DFT results

compound & symmetry & case & functional & remark & result \\
\hline
titanium disilicide & Cmcm, no. 63 & interstitial Re diffusion, lattice constants a < c < b & PBEsol on r²SCAN geometries & not checked against measurements & migration energy along [100] 2.98 eV; in-plane migration barrier, (010) plane 2.98 eV; E$_{m}$ (3D), upper bound 4.00 eV; dissolution energy of Re at the rate-limiting saddle point (reference: bulk rhenium) 6.01 eV \\
wurtzite ZnO(10-10), initially bare, with O replaced by 2 Cl at 1.5 per nm² & - & recoil ejection of ZnCl from the surface, Zn at z$_{top}$ − 2.85 Å (z$_{top}$ = highest atom), ZnCl kicked as one unit along the outward normal with its shared ligands, bonded to the surface via 2 Zn-O, 1 Zn-Cl and 2 Cl-Zn, A = 1.34 nm², T = 0 K & r²SCAN molecular dynamics & not checked against measurements; it probably has to squeeze past another atom; the threshold for a recoil of one of its atoms alone could be quite different & ejection threshold energy, Zn leaving as ZnCl$_{2}$ 6.31 eV \\